{"formula": "ZrTiN2", "sg": "R-3m", "case": "(10-10) surface, 5.4 Å film", "xc": "PET-OMat-S (machine-learned potential)", "surface energy [J/m2]": 2.4}
{"formula": "Nb2AlC MAX phase (11-20)", "case": "4.7 Å thick film", "xc": "MACE-MPA-0 (machine-learned potential)", "surface energy [J/m2]": 2.4}
{"formula": "tetragonal molybdenum dioxide (100)", "case": "11.7 Å thick film", "xc": "SevenNet-l3i5 (machine-learned potential)", "surface energy [J/m2]": 1.4}
{"formula": "MgZn2Te3 (magnesium zinc telluride)", "sg": "P3m1", "case": "(11-20) surface plane, 4.4 Å thick film", "xc": "PBEsol", "surface energy [J/m2]": 0.3}
{"formula": "TaWO4 (tantalum tungsten oxide)", "sg": "I4_1md", "case": "(110) surface plane, 4.9 Å thick film", "xc": "r2SCAN", "remark": "doubtful: it includes the strain energy of another functional's geometry", "surface energy [J/m2]": 1.7}
{"formula": "L12 MgAg3", "sg": "Pm-3m", "case": "(111) surface, 7.1 Å film", "xc": "PBEsol", "surface energy [J/m2]": 1.0}
{"formula": "ferric oxide (0001)", "sg": "R-3c", "case": "4.4 Å thick film", "measured": "Fe2O3 (haematite, R-3c): mean surface energy 1.357 J/m² (surface free energy in vacuo)", "xc": "rigid-ion Morse (force field)", "surface energy [J/m2]": 3.6}
{"formula": "Co3Ni2Si10", "sg": "C2/m", "case": "(001) surface, 8.0 Å film", "xc": "r2SCAN", "surface energy [J/m2]": 2.0}